Calculated properties

[HSE06-D3//r2SCAN+rVV10] AlMe2Cl on clean NiO(100), molecular adsorbate, areal density 0.73 nm⁻² (remark: not checked against measurements; no Hubbard U; counts from the monomer, though the vapour can be largely dimers): adsorption energy, negative when adsorption is favourable = -2.59 eV
[optB88-vdW//rev-vdW-DF2] cyclo-CH2CH2CH2CHCH adsorbed on Cu(111) (remark: the same calculation in rev-vdW-DF2 missed its lab check): surface binding energy of the adsorbate, Eb (negative if bound) = -0.65 eV, formation energy with CH4(g) and H2(g) as reference states = 4.15 eV
[HSE06-D3//r2SCAN+rVV10] Ti(NMe2)4 adsorbed on a free monolayer of MoS2, coverage 0.72 per nm², intact (remark: not checked against measurements): adsorption energy, negative when adsorption is favourable = -0.99 eV
[rev-vdW-DF2//r2SCAN+rVV10] bis(N,N'-diisopropylacetamidinato)iron adsorbed on hydroxylated α-Al2O3(0001), with 15.3 bridging OH per nm², molecular adsorbate, areal density 0.73 nm⁻² (remark: not checked against measurements): adsorption energy, negative when adsorption is favourable = -1.06 eV
[rev-vdW-DF2] RhCp(CO)2 adsorbed on Rh(111) precovered with 5.1 H per nm², 1.57 nm² surface supercell (remark: this method missed its lab check on clean surfaces): surface binding energy of the adsorbate, Eb (negative if bound) = -3.13 eV
[rev-vdW-DF2//r2SCAN+rVV10] [Al(NMe2)3]2 adsorbed on α-cristobalite SiO2(101) with 4.9 single silanols per nm², coverage 0.61 per nm², intact (remark: the same calculation in r2SCAN+rVV10 missed its lab check): adsorption energy, negative when adsorption is favourable = -1.24 eV
[ωB97M-V//r2SCAN+rVV10] acetic acid adsorbed on bare monoclinic HfO2(-111), molecular adsorbate, areal density 0.76 nm⁻² (remark: at best metastable, as a reacted form is lower in r2SCAN+rVV10): adsorption energy, negative when adsorption is favourable = -1.80 eV
[vdW-DF2] TaF5 adsorbed on bare Ir(111), coverage 0.98 per nm², intact (remark: the same calculation in r2SCAN+rVV10 missed its lab check; counts from the monomer, though the vapour can be largely dimers): adsorption energy, negative when adsorption is favourable = -0.35 eV
[rev-vdW-DF2] H2 adsorbed on (112)-oriented, Si-terminated tetragonal MoSi2 after predeposition of 16.9 Si atoms per nm², 1.24 nm² surface supercell (remark: this method missed its lab check on clean surfaces; the surface itself rearranges; the layer rearranges into a lower form than its reference; the layer has a lower arrangement that the search missed): surface binding energy of the adsorbate, Eb (negative if bound) = -0.08 eV, adsorption energy relative to that on the clean surface (positive = destabilized) = -0.02 eV
[rev-vdW-DF2] Ru(CO)4 adsorbed on Ru(0001) precovered with 3.9 H per nm², 1.02 nm² cell (remark: this method missed its lab check on clean surfaces; a ligand is bound by another atom than usual; an adsorbed state may be short-lived; the search may have missed a lower arrangement of the layer): surface binding energy of the adsorbate, Eb (negative if bound) = -4.12 eV
[r2SCAN+rVV10//rev-vdW-DF2] BHBr2 adsorbed on the Mo(321) surface (remark: the same calculation in rev-vdW-DF2 missed its lab check): surface binding energy of the adsorbate, Eb (negative if bound) = -3.17 eV, formation energy relative to HBr(g), BH3(g) and H2(g) = -4.73 eV
[r2SCAN+rVV10] CHF3 adsorbed on the clean Si-Co-Si-terminated CoSi2(111) surface, molecular adsorbate, areal density 0.91 nm⁻² (remark: not checked against measurements): adsorption energy, negative when adsorption is favourable = -0.19 eV
[RPA+rSE@PBEsol//r2SCAN+rVV10] AlCl3 adsorbed on bare bixbyite-structured Y2O3(111), molecular adsorbate, areal density 0.52 nm⁻² (remark: not checked against measurements; counts from the monomer, though the vapour can be largely dimers; at best metastable, as a reacted form is lower in r2SCAN+rVV10): adsorption energy, negative when adsorption is favourable = -3.91 eV
[RPBE-D3//r2SCAN+rVV10] hydroxylated monoclinic ZrO2(-111) with 2.3 terminal OH, 2.3 bridging OH and 2.3 H2O per nm², with SiH4 adsorbed, molecular adsorbate, areal density 0.75 nm⁻² (remark: not checked against measurements): adsorption energy, negative when adsorption is favourable = -0.33 eV
[r2SCAN+rVV10] acetic acid adsorbed on Ge(100)-(2×1), with one H on each dimer atom, coverage 0.78 per nm², intact (remark: not checked against measurements): adsorption energy, negative when adsorption is favourable = -0.38 eV
[CCSD(T)-corrected RPA+rSE//r2SCAN+rVV10] β-Si3N4(10-10) surface bearing 4.5 NH2 and 4.5 NH per nm², with adsorbed H2O, molecular adsorbate, areal density 0.76 nm⁻² (remark: not checked against measurements): adsorption energy, negative when adsorption is favourable = -0.51 eV
[optB88-vdW//rev-vdW-DF2] HCl* on the Mo/N-terminated β-Mo2N(001) surface (remark: the same calculation in rev-vdW-DF2 missed its lab check; some starts fell apart, so it may be short-lived): surface binding energy of the adsorbate, Eb (negative if bound) = -0.47 eV
[rev-vdW-DF2] AlH3(N(CH3)3) adsorbed on Al/Sc-terminated Al3Sc(111) precovered with 6.9 Cl per nm², 1.16 nm² surface supercell (remark: this method missed its lab check on clean surfaces; an adsorbed state may be short-lived; it may split as it lands): surface binding energy of the adsorbate, Eb (negative if bound) = -1.23 eV, adsorption energy relative to that on the clean surface (positive = destabilized) = 0.27 eV
[RPBE-D3//r2SCAN+rVV10] BCl3/Si(110):H, with each top-layer Si bonded to a single H, molecular adsorbate, areal density 0.80 nm⁻² (remark: not checked against measurements): adsorption energy, negative when adsorption is favourable = -0.27 eV
[optB88-vdW//rev-vdW-DF2] cyclo-C(CH2)CHCHCHCH adsorbed on Pt(111) (remark: the same calculation in rev-vdW-DF2 missed its lab check): surface binding energy of the adsorbate, Eb (negative if bound) = -3.15 eV, formation energy with CH4(g) and H2(g) as reference states = 4.61 eV
[ωB97M-V//r2SCAN+rVV10] Ti(OiPr)4 adsorbed on Si0.5Ge0.5(100)-(2×1), with one H on each dimer atom, molecular adsorbate, areal density 0.41 nm⁻² (remark: not checked against measurements; one random arrangement of the alloy): adsorption energy, negative when adsorption is favourable = -0.93 eV
[RPBE-D3//r2SCAN+rVV10] Si2Cl6 adsorbate on 4H-SiC(0001) with a complete Si–OH termination layer, molecular adsorbate, areal density 1.02 nm⁻² (remark: not checked against measurements; an idealized termination): adsorption energy, negative when adsorption is favourable = -0.45 eV
[RPBE//rev-vdW-DF2] cyclo[CH2CH2CH2CH2CH2CH2] adsorbed on W(110) (remark: the same calculation in rev-vdW-DF2 missed its lab check): surface binding energy of the adsorbate, Eb (negative if bound) = 0.36 eV, formation energy with CH4(g) and H2(g) as reference states = 5.07 eV
[rev-vdW-DF2//r2SCAN+rVV10] ZrCl4 on the hydroxylated (0001) surface of hexagonal La2O3 carrying 10.0 OH groups per nm², molecular adsorbate, areal density 0.83 nm⁻² (remark: not checked against measurements; one of several forms of this termination; the surface is metastable, as it has a lower form; a bond of the surface opens): adsorption energy, negative when adsorption is favourable = -3.43 eV
[HSE06-D3//r2SCAN+rVV10] SF6 on bare tetragonal rutile TiO2(110), molecular adsorbate, areal density 0.87 nm⁻² (remark: not checked against measurements; depends on the slab's thickness): adsorption energy, negative when adsorption is favourable = -0.44 eV
[r2SCAN+rVV10//rev-vdW-DF2] SiH2I2 adsorbate on Si-terminated RhSi(011) with the MnP structure (lattice axes b < a < c) (remark: the same calculation in rev-vdW-DF2 missed its lab check; some starts fell apart, so it may be short-lived): surface binding energy of the adsorbate, Eb (negative if bound) = -0.83 eV, formation energy relative to HI(g), SiH4(g) and H2(g) = -2.23 eV
[RPBE] atomic O adsorbed on bare C54-TiSi2(001), at an adsorbate coverage of 0.64 per square nanometre (remark: not checked against measurements; the thin slab distorts; the surface is metastable, as it has a lower form): adsorption energy, negative when adsorption is favourable = -6.51 eV, Ead referenced to 0.5 O2 = -3.61 eV
[optB88-vdW//rev-vdW-DF2] AlH2(acac) adsorbed on Al-terminated θ-CuAl2(001), acac: acetylacetonate (remark: the same calculation in rev-vdW-DF2 missed its lab check; the surface itself rearranges): surface binding energy of the adsorbate, Eb (negative if bound) = -2.42 eV, formation energy ΔEf with respect to solid aluminum and gaseous CH4, H2O and H2 = 1.47 eV
[optB88-vdW//rev-vdW-DF2] CH3CHNCH3/RuAl(100) (Al-terminated) (remark: the same calculation in rev-vdW-DF2 missed its lab check): surface binding energy of the adsorbate, Eb (negative if bound) = -1.54 eV, formation energy relative to CH4(g), NH3(g) and H2(g) = 1.87 eV
[optB88-vdW//rev-vdW-DF2] Ni(EtCp)2 adsorbed on Ni-terminated δ-Ni2Si(100) (axes b < a < c) (remark: the same calculation in rev-vdW-DF2 missed its lab check): surface binding energy of the adsorbate, Eb (negative if bound) = -2.10 eV, energy of formation from Ni(s), CH4(g) and H2(g) = 12.96 eV
[HSE06-D3//r2SCAN+rVV10] MeOH adsorbate on a clean AlN(10-10) surface, molecular adsorbate, areal density 1.08 nm⁻² (remark: not checked against measurements; at best metastable, as a reacted form is lower in r2SCAN+rVV10): adsorption energy, negative when adsorption is favourable = -1.61 eV
[RPBE//rev-vdW-DF2] AlClI2 adsorbed on the Al/Ni-terminated NiAl(110) surface (remark: the same calculation in rev-vdW-DF2 missed its lab check; a pose with a barely broken bond is lower; some starts fell apart, so it may be short-lived): surface binding energy of the adsorbate, Eb (negative if bound) = -0.80 eV, formation energy ΔEf with respect to solid aluminum and gaseous HCl, HI and H2 = -3.54 eV